AlGaTeSe, 2D form by PBE0@PBE (remark: doubtful) -> electron affinity 3.10 eV
SrGaSiH(11-20) (P3m1, No. 156), 4.2 Å thin film by HSE06@PBE -> electron affinity 2.96 eV
HfZr2Se6 (R-3, No. 148), 2D form, 1 monolayer by PBE+D3(BJ) -> electron affinity 5.09 eV
zinc-blende InP(110) (F-43m, No. 216), 16.6 Å thin film by PBEsol -> electron affinity 4.22 eV [measured: electron affinity = 4.38 eV (single crystal, (110) face, photoelectric threshold minus gap)]
Ge5S2Te3(010) (Cm, No. 8), 4.0 Å thin film by PBE -> electron affinity 3.43 eV
InGaZnO4(11-20) (R3m, No. 160), 8.4 Å thin film by LDA -> electron affinity 5.13 eV
AlInGa4As6 (Cm), (010) surface, 12.2 Å film by HSE06@PBE -> electron affinity 3.92 eV
ZrSSe (P-3m1), sheet, 2 layers by rev-vdW-DF2 -> electron affinity 5.42 eV
α-KHF2(100), 5.5 Å thin film by LDA -> electron affinity 1.72 eV
GeSb2Te4 (R3m), sheet, 1 layer by HSE06 (remark: doubtful) -> electron affinity 4.11 eV
CaPbTe2 (R-3m), (11-20) surface, 6.8 Å film by RPBE -> electron affinity 3.63 eV
Li2NbBiO6(11-20) (R-3, No. 148), 5.3 Å thin film by PBE -> electron affinity 5.68 eV